HSE06 gives Pt on Si's site in 4H-SiC (P63mc) (4H polytype, charge -1, spin 3/2, on the hexagonal site of Si, about C3v symmetry, nucleus: Si with 4 C at 1.87 to 1.89 Å, 6.19 Å from the atom with the most spin, mean of 3 alike) (remark: the isotropic part lacks core polarization) an A<sub>iso</sub>(²⁹Si) of -2.34 MHz and an axial spin-dipolar term b of the ²⁹Si A-tensor (A∥ = a<sub>iso</sub> + 2b) of -0.18 MHz.

DD-PBE0 on HSE06 geometries predicts that the (Se<sub>Si</sub>–Sn<sub>Si</sub>) defect complex in c-silicon (charge +1, spin 1/2, about C3v symmetry, nucleus: Si with 4 Si at 2.35 to 2.36 Å, 3.87 Å from the atom with the most spin, mean of 3 alike) (remark: probably depends on the cell's size; the isotropic part lacks core polarization) has an A<sub>iso</sub>(²⁹Si) of -6.99 MHz and an axial spin-dipolar term b of the ²⁹Si A-tensor (A∥ = a<sub>iso</sub> + 2b) of -0.57 MHz.